First-principles data

Within MS2, Ag4 As1 F1 (R-3m) is found to have a calculated VBM–CBM gap of 0.00 eV.

Within r2SCAN meta-GGA, Pb1 Si3 Sn4 (Pmm2) (on the lattice of Sn4GeSi3) is found to have a calculated VBM–CBM gap of 0.00 eV.

Within GW (G₀W₀@LDA), tetragonal hafnia (+1.5% biaxial strain in the (001) plane) is found to have a calculated VBM–CBM gap of 6.22 eV. As measured, unstrained HfO2 (phase not stated) has a band gap of 5.8 eV.

SnSiO4 (P-3m1) was studied in r2SCAN meta-GGA, where its calculated VBM–CBM gap equals 2.63 eV.

Ge1 Mo2 Nb2 Si7 (P4mm) was studied in LAK, where its calculated VBM–CBM gap equals 0.00 eV.

A 2D slab of Hf4 S5 Se1 Te2 was studied in DFT (PBE), where its calculated VBM–CBM gap equals 0.00 eV.

Within rSCAN, Fe3 La1 Si2 (P6/mmm) (+2.4% biaxial strain in the (0001) plane, other dimensions held) is found to have a calculated VBM–CBM gap of 0.00 eV.

Ge1 O4 Sn2 Zn1 (Cm) was studied in SCAN, where its calculated VBM–CBM gap equals 1.28 eV.

Within DFT (PBE), As3 Ga2 In1 (P3m1) is found to have a calculated VBM–CBM gap of 0.00 eV.

Within HSE06@PBE, matlockite-type BaFI (P4/nmm) is found to have a calculated VBM–CBM gap of 4.81 eV.

Mg1 O2 Zn1 (P4/mmm) was studied in GW (G₀W₀@PBE), where its calculated VBM–CBM gap equals 3.07 eV. Measurements on Mg0.5Zn0.5O (alloy) find a band gap of 4.5 eV (film).

Ag1 Cl6 Cu5 (P3m1) (+1.5% uniaxial strain along [11-20]) was studied in GFN1-xTB (tight binding), where its calculated VBM–CBM gap equals 1.45 eV.

Ca2 O6 Ti1 Zr1 (I4/m) was studied in r2SCAN meta-GGA, where its calculated VBM–CBM gap equals 3.34 eV.

Within LAK, Pd1 Pt3 Si4 (Pmc2_1) (-1.5% uniaxial strain along [100]) is found to have a calculated VBM–CBM gap of 0.00 eV.

Cd1 Mg2 O8 Zn5 (Cm) (+1% biaxial strain in the (001) plane) was studied in HSE06 hybrid DFT, where its calculated VBM–CBM gap equals 2.47 eV.

NaMgAs (P4/nmm) (at 1 GPa) was studied in GW (G₀W₀@LDA), where its calculated VBM–CBM gap equals 1.76 eV.